Computed values

| Crystal | Space group | System | Method | Result |
|---|---|---|---|---|
| ordered Mg0.25Hg0.75O | C2 | - | r2SCAN+rVV10 | formation energy per atom -1.06 eV per atom |
| CuCdSi3As5 | Pca21 | - | r2SCAN+rVV10 | mean atomic volume 21.6 Å³ per atom |
| Sc6Ir2B | P4/mmm | - | DFT (r2SCAN) | formation energy per atom -0.50 eV per atom |
| Nb2Cu2B | P21/m | - | DFT (r2SCAN) | net magnetization 0.00 μB per atom |
| BiGeS4 | C2/m | - | r2SCAN+rVV10 | volumetric mass density 4.86 g/cm³; ΔE vs. competing phases 71 meV atom⁻¹; cohesive energy per atom 3.47 eV per atom |
| AuGaSiF6 | P-42_1m | - | DFT (r2SCAN) | net magnetization 0.00 μB per atom |
| Li6SbH2I | Fm-3m | (211) surface | r2SCAN+rVV10 | surface energy γ 0.51 J/m^2 |
| Cs4BiCu6SbF22 | Pm | - | r2SCAN+U | B0 35 GPa |